DFT results

Crystal  Case  Functional  Remark  Molecular adsorption energy (negative if bound) [eV]
clean (0001) surface of ruthenium  dicarbonyl(cyclopentadienyl)(ethyl)ruthenium adsorbed on a full inhibitor layer of butanethiol (bound by BuSH → C4H9S* + ½ H2; 5.7 per nm²), less one molecule per cell,, simulation cell cross-section 1.57 nm²  r2SCAN+rVV10  not checked against measurements  -0.60
amorphous SiO2 with 4.1 OH per nm²  bis(acetylacetonato)dicarbonylruthenium adsorbed on a full inhibitor layer of (dimethylamino)trimethylsilane (bound by SiMe3(NMe2) + H* → SiC3H9* + C2H7N; 2.8 per nm²), 1.45 nm² cell  rev-vdW-DF2//r2SCAN+rVV10  not checked against measurements; one patch of a glass that a learned potential made; the slab has a lower form  -0.74
amorphous Si3N4 with 4.3 NH2 and 4.3 NH per nm²  Mo(CO)6 adsorbed on a full inhibitor layer of butanal (bound by butanal → C4H8O*; 0.9 per nm²), 1.16 nm² cell  ωB97M-V//r2SCAN+rVV10  not checked against measurements; one patch of a glass that a learned potential made; the slab has a lower form  -0.66
clean (111) surface of copper  bis(ethylcyclopentadienyl)ruthenium adsorbed on a full inhibitor layer of ethanol (bound by EtOH → C2H5O* + ½ H2; 4.7 per nm²), less one molecule per cell,, simulation cell cross-section 1.48 nm²  r2SCAN+rVV10  not checked against measurements  -0.77